DFT results

At the LAK on r2SCAN geometries level, a Zn atom (bonded to 4 O at 1.93 to 2.08 Å) in amorphous multicomponent oxide with In, Ga and Zn cations in a mole ratio of 2:2:1 (quenched structure 7, no defects) (remark: such values missed their lab check; a learned potential made the glass) shows a nuclear quadrupole coupling constant C_Q of ⁶⁷Zn of 16.5 MHz.
According to DFT (PBEsol), polar orthorhombic (Pca21) HfO2 with Fe on 18.8% of the cation sites and compensating vacancies on 4.69% of the O sites (stress-free, one quasi-random Hf26Fe6O61 cell) (remark: not checked against measurements; the gap is narrow, which makes responses unsure) has a VRH bulk modulus of 168 GPa and an arithmetic mean of the Voigt and Reuss shear moduli of 78 GPa.
At the RPBE-D3(0) on r2SCAN+rVV10 geometries level, an isolated CH<sub>4</sub> molecule on defect-free, free-standing hexagonal bilayer SiO<sub>2</sub> (remark: r2SCAN+rVV10 missed its lab check on the few such cases measured) shows a physisorption energy (negative if bound) of -0.131 eV and an energy of the local minimum inside the opening referenced to the gas-phase species of 0.487 eV.
According to B2GP-PLYP-D3(BJ)//ωB97X-D3(BJ), the gas-phase ion-pair formation e⁻ + AlMe(CF3) → AlMe⁺ + CF3⁻ + e⁻ (remark: not checked against measurements) has a thermochemical threshold at 0 K of 7.86 eV.
According to rev-vdW-DF2//r2SCAN+rVV10, the ligand transfer F* + AlCl(CH3)2 → Cl* + AlF(CH3)2, which hands Cl to a top In atom (originally bonded to 6 F) on InF<sub>3</sub>(01-12) surface (1.17 nm² surface cell) (remark: not checked against measurements) has an E<sub>ads</sub> before reaction (negative = bound) of -1.92 eV and a ΔE<sub>r</sub> between separated reactants and separated products, surface in its lowest-lying structure found of -0.59 eV.
According to RPBE on rescaled r2SCAN geometries, a suspended 1.2 nm diameter [110]-oriented nanowire of RuAl (ruthenium monoaluminide) (space group Pm-3m, #221) (periodic Al<sub>18</sub>Ru<sub>18</sub> cell of 36 atoms, current parallel to the wire, at 300 K) (remark: not checked against measurements; functionals differ widely on its moments) has a ballistic quantum conductance at ΔE<sub>F</sub> = -0.2 eV of 8.89 G₀, a ballistic quantum conductance at ΔE<sub>F</sub> = -0.1 eV of 6.47 G₀, a ballistic quantum conductance at ΔE<sub>F</sub> = +0.1 eV of 5.89 G₀ and a ballistic quantum conductance at ΔE<sub>F</sub> = +0.2 eV of 5.02 G₀.
According to r2SCAN+rVV10, the reaction [C4H9S]* + MoCl5 → Cl* + [C4H9S]MoCl4 at a full inhibitor layer of butanethiol (bound by BuSH → C4H9S* + ½ H2; 5.7 per nm²) on clean Ru(0001) (1.57 nm² supercell) (remark: not checked against measurements; the top may be a constrained point on the way into the layer) has an apparent activation energy relative to the separated reactants of 0.49 eV.
According to HSE06 ΔSCF on r2SCAN geometries, an O atom (neighbours Ga at 1.87 Å (which has 4 O), Zn at 1.95 Å (3 O), Zn at 2.05 Å (4 O), In at 2.38 Å (6 O); 3.64 Å from the defect) at an O vacancy holding one H (charge -1; as H on metal; the missing O was bonded to 1 Ga and 2 Zn; nearest metals Ga at 1.8 Å, Zn at 2.1 Å, Zn at 2.6 Å, In at 2.9 Å and Ga at 3.1 Å) in amorphous InGaZnO4 of low density (5.53 g/cm³) (remark: not checked against measurements; a learned potential made the glass; the structure isn't a minimum in HSE06; it may ionize in a larger cell; metals trap two of the electrons, and in HSE06 such forms are almost never as stable as charge +1; includes a lasting rearrangement of the glass; without the cell's charged background, about 0.2 eV higher per unit of positive charge) has a ΔBE(O 1s) relative to the O mean in the defect-free film of 0.42 eV.
At the r2SCAN-D4//ωB97X-D3(BJ) level, the loss of H⁻ from SnHI<sub>2</sub> on gas-phase electron attachment to leave neutral SnI<sub>2</sub> (remark: not checked against measurements) shows a thermochemical threshold at 0 K of 0.61 eV.
At the harmonic transition-state theory on RPBE//rev-vdW-DF2 level, the reaction CHCHCCHC* → CHCCHC* + CH* on Co(0001) shows a decadic logarithm of the forward rate coefficient in s⁻¹ at 200 °C of 0.9, a decadic logarithm of the forward rate coefficient in s⁻¹ at 300 °C of 3.1, a decadic logarithm of the forward rate coefficient in s⁻¹ at 400 °C of 4.7 and a log10 of the reverse rate constant in s⁻¹ at 300 °C, per site at unit coverages of 3.7.
At the PBE0-D3(BJ) level, the gas-phase reaction GeMe3(OH) → GeMe2(OH) + Me shows an initial-state Ge-C bond length for the ligand that is lost of 1.946 Å, a Σ(Wiberg-Mayer bond orders) to the leaving ligand of 0.88, a compliance-based force constant of the bond that breaks of 259 N/m, a net Bader charge on the leaving group in the reactant of -0.39 e and a D<sub>e</sub> to unrelaxed fragments of 374 kJ mol⁻¹.
At the harmonic transition-state theory on r2SCAN+rVV10//rev-vdW-DF2 level, the reaction HN(CH3)2* → CH3NHCH2* + H* on Ni-terminated δ-Ni2Si(100) (axes b < a < c) (remark: the same calculation in rev-vdW-DF2 missed its lab check on barriers) shows a decadic logarithm of the forward rate coefficient in s⁻¹ at 200 °C of 2.8, a decadic logarithm of the forward rate coefficient in s⁻¹ at 300 °C of 4.5, a decadic logarithm of the forward rate coefficient in s⁻¹ at 400 °C of 5.6, a log10 of the reverse rate constant in s⁻¹ at 300 °C, per site at unit coverages of 8.3 and a reactive sticking coefficient at 300 °C (log10) of 0.0.
According to rev-vdW-DF2//r2SCAN+rVV10, MoO2Cl2 adsorbed on a full inhibitor layer of bis(dimethylamino)dimethylsilane (bound by SiMe2(NMe2)2 + H* → SiC4H12N* + C2H7N; 3.1 per nm²), less one molecule per cell, on amorphous Ta2O5 with 4.7 OH per nm² (1.27 nm² cell) (remark: not checked against measurements; a better pose may have been missed; one patch of a glass that a learned potential made; the slab has a lower form) has an adsorption energy for molecular (undissociated) adsorption, negative if favorable of -0.40 eV.
At the DLPNO-CCSD(T)/CBS//B3LYP-D4 plus ωB97M-V/SMD solvation level, Ge–Si bond cleavage in GeH(OH)<sub>2</sub>-SiH<sub>3</sub> (a cluster model of SiGe) by OH⁻ in aqueous solution (3 extra explicit H2O, [etchant] = 1 M, associative pathway) (remark: this method missed its lab check) shows a Gibbs free energy of the product complex relative to the separated reactants at 25 °C of -22.6 kJ mol⁻¹.
At the r2SCAN meta-GGA level, a Si dangling bond (backed by two Si and one Ge, a centre of the Pb family) near the interface of SiO<sub>2</sub> on pseudomorphic Si<sub>0.75</sub>Ge<sub>0.25</sub>(001) with the in-plane lattice constant of Si (0.9 Å into the Si0.75Ge0.25 from interface 1, total charge 0, reaction: Si-H + HF → Si-F + H2) (remark: one path at one site in one model; the products have a lower arrangement; not checked against measurements) shows a reverse activation energy of 1.98 eV and a reaction energy (negative = exothermic) of -0.46 eV.
At the harmonic transition-state theory on optB88-vdW//rev-vdW-DF2 level, the WOF<sub>4</sub>* + SiH<sub>3</sub>* → WOF<sub>3</sub>* + SiH<sub>3</sub>F* step on the (112) surface of tetragonal WSi<sub>2</sub> with Si termination (remark: the same calculation in rev-vdW-DF2 missed its lab check on barriers; the path may rise further; only an estimate, as no saddle converged) shows a log10(k<sub>f</sub>/s⁻¹) at 200 °C, per site at unit coverages of 7.7, a log10(k<sub>f</sub>/s⁻¹) at 300 °C, per site at unit coverages of 8.2, a log10(k<sub>f</sub>/s⁻¹) at 400 °C, per site at unit coverages of 8.6 and a log10 of the reverse rate constant in s⁻¹ at 300 °C, per site at unit coverages of -1.1.